Computed values

Crystal  Space group  Case  Theory  Remark  γ_surf [J/m2]
orthorhombic PbKF₂Br  Cmcm, #63  (100) surface, film 8.9 angstroms in thickness  N12-SX  doubtful: it includes the strain energy of another functional's geometry  0.31
MgZr3Co2  P4/mmm  (101) surface, 8.8 Å film  EAM (force field)  -  1.81
orthorhombic Pd₂Ta  Immm, #71  (100) surface, film 5.7 angstroms in thickness  r2SCAN+SOC  doubtful: it includes the strain energy of another functional's geometry  2.41
tetragonal Al₃Pt₂Rh  P4/mmm, #123  (110) surface, film 4.1 angstroms in thickness  r2SCAN+SOC  -  1.73
monoclinic LaSeO₃F  P2₁/m, #11  (001) surface, film 13.4 angstroms in thickness  SevenNet-l3i5+D3(BJ) (machine-learned potential)  -  0.60
monoclinic Pt₂SrAs₂  P2₁/c, #14  (010) surface, film 6.7 angstroms in thickness  LDA  doubtful: it includes the strain energy of another functional's geometry  1.02
orthorhombic HgCuSI  Pna2₁, #33  (010) surface, film 4.2 angstroms in thickness  PBEsol  -  0.21
tetragonal Ni₂RhIr  I-4m2, #119  (100) surface, film 7.2 angstroms in thickness  PBEsol  -  2.89